First-principles data

germanium, Mg at a substitutional site, expt. lattice, Q = -1, spin state S = 1/2, point symmetry ≈ Cs
functional: HSE06
remark: not fully relaxed; probably depends on the cell's size; sensitive to the k-mesh
integrated spin density summed over all Ge sites: 0.93 electrons
integrated spin density summed over all Mg sites: 0.07 electrons

rutile germanium dioxide in P4$_{2}$/mnm, Ru substitutional on Ge, q = 0, S = 1, near-D2h (mmm) point group
functional: DD-PBE0 on HSE06 geometries
integrated spin density summed over all Ge sites: 0.01 electrons
integrated spin density summed over all O sites: 0.49 electrons
integrated spin density summed over all Ru sites: 1.50 electrons

zinc-blende Si$_{0.5}$Ge$_{0.5}$, Zn interstitial, ordered alloy, q = +1, S = 1/2, near-T$_{d}$
functional: DD-PBE0 on HSE06 geometries
integrated spin density summed over all Ge sites: 0.34 electrons
integrated spin density summed over all Si sites: 0.46 electrons
integrated spin density summed over all Zn sites: 0.20 electrons

magnesium oxide, Ge substitutional on Mg, +1 charge state, total spin 1/2, nearly octahedral (O$_{h}$) symmetry
functional: DD-PBE0 on HSE06 geometries
remark: this charge is never the stable one
integrated spin density summed over all Ge sites: 0.36 electrons
integrated spin density summed over all Mg sites: 0.04 electrons
integrated spin density summed over all O sites: 0.60 electrons